Within r2SCAN+rVV10, the reaction Ru(EtCp)2 → C14H17Ru* + H* (by C-H scission, on the surface's metal atoms; Ru(EtCp)2 = bis(ethylcyclopentadienyl)ruthenium) at a full inhibitor layer of benzaldehyde (bound by benzaldehyde → benzaldehyde*; 2.2 per nm²) on clean TiN(100) surface (1.78 nm² cell) (remark: not checked against measurements; from a constrained structure, not a true saddle) is found to have an energy of the transition state with respect to the separated reactants of 1.07 eV, an E$_{TS}$ − E$_{IS}$, with the adsorbed state as initial state (IS) of 1.95 eV and a ΔE‡ shift of the TS level by the inhibitor (inhibited − uninhibited, best site on each) of 0.74 eV.
Within r2SCAN+rVV10, the reaction O-H* + Hf(OiPr)4 → O-Hf(OiPr)3* + iPrOH (Hf(OiPr)4 = tetraisopropoxohafnium) at a full inhibitor layer of (dimethylamino)trimethylsilane (bound by SiMe3(NMe2) + H* → SiC3H9* + C2H7N; 2.5 per nm²) on amorphous HfO$_2$ with 6.7 OH per 100 Å² of surface (1.19 nm² cell) (remark: not checked against measurements; a surface atom is drawn up, over an unknown barrier; one patch of a glass that a learned potential made; the top may be a constrained point on the way into the layer) is found to have an energy of the transition state with respect to the separated reactants of 0.27 eV and a ΔE‡ shift of the TS level by the inhibitor (inhibited − uninhibited, best site on each) of 2.95 eV.
Within optB88-vdW//r2SCAN+rVV10, the reaction [C4H9S]* + Ru(PhEt)(Et-chd) → [C4H9S]Ru(PhEt)* + Et-chd (Ru(PhEt)(Et-chd) = (1-ethyl-1,4-cyclohexadiene)(ethylbenzene)ruthenium) at a full inhibitor layer of butanethiol (bound by BuSH → C4H9S* + ½ H2; 6.1 per nm²), less one molecule per cell, on clean Cu(111) (1.48 nm² cell) (remark: not checked against measurements; from a constrained structure, not a true saddle; its electronic state is in doubt) is found to have an energy of the transition state with respect to the separated reactants of 3.00 eV and an E$_{TS}$ − E$_{IS}$, with the adsorbed state as initial state (IS) of 3.92 eV.
Within optB88-vdW//r2SCAN+rVV10, the reaction [C5H14NSi]* + NiCp2 → C5H5* + [C5H14NSi]Ni(C5H5)* (NiCp2 = bis(cyclopentadienyl)nickel) at a full inhibitor layer of (dimethylamino)trimethylsilane (bound by SiMe3(NMe2) → SiC5H14N* + ½ H2; 1.9 per nm²) on clean Ru(0001) (1.57 nm² cell) (remark: not checked against measurements; from a constrained structure, not a true saddle) is found to have an energy of the transition state with respect to the separated reactants of 2.61 eV and an E$_{TS}$ − E$_{IS}$, with the adsorbed state as initial state (IS) of 3.22 eV.
The reaction O-[C10H23Si]* + HfCp(NMe2)3 → O-Hf(C5H5)(NMe2)2* + [C10H23Si]NMe2 (HfCp(NMe2)3 = (cyclopentadienyl)tris(dimethylamido)hafnium) at a full inhibitor layer of (dimethylamino)dimethyl(octyl)silane (bound by SiMe2(nOct)(NMe2) + H* → SiC10H23* + C2H7N; 2.8 per nm²), less one molecule per cell, on amorphous SiO$_2$ with 4.1 OH per 100 Å² of surface (1.45 nm² cell) was studied in rev-vdW-DF2//r2SCAN+rVV10 (remark: not checked against measurements; one patch of a glass that a learned potential made; the reference layer relaxed to a lower form; the slab has a lower form), where its energy of the transition state with respect to the separated reactants equals 2.24 eV, its E$_{TS}$ − E$_{IS}$, with the adsorbed state as initial state (IS) equals 3.02 eV, its ΔE$_r$ for forming the adsorbed products from the non-interacting reactants equals 1.05 eV and its reaction energy between isolated reactants and isolated products equals 0.10 eV.
Within r2SCAN+rVV10, the reaction N-H* + Hf(OtBu)4 → N-Hf(OtBu)3* + tBuOH (Hf(OtBu)4 = tetrakis(tert-butoxo)hafnium) on a-Si$_2$N$_2$O with mixed termination (1.7 NH$_2$ + 3.4 OH + 3.4 NH per nm²) (1.18 nm² cell) (remark: this method missed its lab check on barriers; crowded by its periodic images; its edge-sharing tetrahedra may be unusually reactive; one patch of a glass that a learned potential made; the slab has a lower form) is found to have an energy of the transition state with respect to the separated reactants of -0.66 eV.
The reaction Ru(EtCp)2 → C14H17Ru* + H* (by C-H scission; Ru(EtCp)2 = bis(ethylcyclopentadienyl)ruthenium) at a full inhibitor layer of pyridine (bound by pyridine → C5H4N* + H*; 2.0 per nm²), less one molecule per cell, on amorphous MoO3 with 4.1 OH per nm² (a model of molybdenum's native oxide) (1.46 nm² cell) was studied in r2SCAN+rVV10 (remark: not checked against measurements; an unconfirmed saddle; its electronic state is in doubt; one patch of a glass that a learned potential made), where its energy of the transition state with respect to the separated reactants equals 1.22 eV, its E$_{TS}$ − E$_{IS}$, with the adsorbed state as initial state (IS) equals 2.20 eV and its ΔE‡ shift of the TS level by the inhibitor (inhibited − uninhibited, best site on each) equals 1.16 eV.
Within optB88-vdW//r2SCAN+rVV10, the reaction MoCl5 → MoCl4* + Cl* at a full inhibitor layer of 1,2-ethanedithiol (bound by ethanedithiol → C2H5S2* + ½ H2; 3.4 per nm²), less one molecule per cell, on clean W(110) (1.48 nm² cell) (remark: not checked against measurements; an unconfirmed saddle; other bonds change too; the inhibitors move aside, over an unknown barrier) is found to have an energy of the transition state with respect to the separated reactants of -5.11 eV, an E$_{TS}$ − E$_{IS}$, with the adsorbed state as initial state (IS) of 0.07 eV and a ΔE‡ shift of the TS level by the inhibitor (inhibited − uninhibited, best site on each) of 0.88 eV.